r²SCAN predicts that monoclinic europium calcium oxyborate (Ca4EuO(BO3)3) (space group Cm, #8) has an E_form of -3.13 eV/atom.
r²SCAN predicts that monoclinic ZnMnAl4Se8 (space group C2, #5) has a u_rms(Zn) along a at 298 K of 0.115 Å, a root mean square displacement (RMSD) of Zn along the crystallographic b axis at 298 K of 0.120 Å, a root mean square atomic displacement (Zn, ∥ c, 298 K) of 0.113 Å, a u_rms(Mn) along a at 298 K of 0.115 Å, a root mean square displacement (RMSD) of Mn along the crystallographic b axis at 298 K of 0.126 Å and a root mean square atomic displacement (Mn, ∥ c, 298 K) of 0.113 Å.
r2SCAN+U predicts that tetragonal TiTaO4 (space group I41md, #109) has a F_vib including zero-point energy at 50 K of 69 meV atom⁻¹, a F_vib including zero-point energy at 100 K of 67 meV atom⁻¹, a F_vib including zero-point energy at 200 K of 59 meV atom⁻¹, a F_vib including zero-point energy at 298 K of 44 meV atom⁻¹, a F_vib including zero-point energy at 600 K of -38 meV atom⁻¹ and a F_vib including zero-point energy at 1000 K of -203 meV atom⁻¹.
r²SCAN predicts that cubic Zn4P6ON12 (space group I-43m, #217) (remark: signs depend on the cell's orientation) has a d14 (SHG) of 2.93 pm/V.